First-principles data

mBEEF run on ordered Sn0.5Ge0.5 in P6_3mc finished: mean atomic volume = 29 Å^3/atom